ordered In1.5Al0.5F3 (#58) / DFT-r2SCAN / density: 4.72 g/cm³ / energy above competing phases: 40 meV/atom / cohesive energy: 4.24 eV/atom
KInCl4 (#62), NSP calculation / DFT-r2SCAN / density: 2.51 g/cm³ / cohesive energy: 3.08 eV/atom